DFT results

With rev-vdW-DF2, we obtain for Sc(C2H4)Br2 adsorbed on the Al/Sc termination of Al3Sc(111) a minimum adsorbate–surface Sc–Al distance of 2.79 angstrom, a minimum Sc(ads)-Sc(surf) bond distance of 3.49 angstrom, a minimum adsorbate–surface Br–Sc distance of 2.79 angstrom, a minimum adsorbate–surface C–Sc distance of 2.29 angstrom, a minimum adsorbate–surface H–Sc distance of 2.28 angstrom and a minimum adsorbate–surface C–Al distance of 2.17 angstrom.